Calculations on N on O's site (4.5 Å into the monoclinic HfO2(010) from the electrode's outer plane; nearest its centre are N at 0.0 Å, Hf at 2.0 Å and Hf at 2.0 Å) in a stack of monoclinic HfO2(010) sandwiched between Mo(110) electrodes with 5.6 additional O atoms/nm² with PBEsol on r2SCAN geometries (remark: atoms' shifts narrowly missed their lab check; one small model of the interface) yield a defect-induced initial-state O 1s CLS of a single atom at 3.5 Å from the centre of the defect of -0.08 eV, a defect-induced initial-state Hf 4f CLS of a single atom at 3.5 Å from the centre of the defect of -0.05 eV and a defect-induced initial-state Hf 4f CLS of a single atom at 3.6 Å from the centre of the defect of -0.05 eV.